distorted cubic TaN(100), bare, with adsorbed XeF2, coverage 0.65 per nm², reacted: split into Xe (on Ta) and 2 × F (on Ta), 2 Xe-F bonds opened / vdW-DF2 (remark: the thin slab distorts; the surface is metastable, as it has a lower form) / shortest bond from adsorbate F to surface Ta: 1.95 Å
zinc-blende InP (F-43m), interstitial F, charge -1, no free-carrier scattering, 1e20 defects/cm³ / r2SCAN + T-matrix and Boltzmann transport (remark: this method missed its lab check on dopants that give free carriers; the defect's scattering is probably a little low) / lattice thermal conductivity at 300 K (with only the defect's force-constant change, as if it had no mass): 36.4 W/(m K)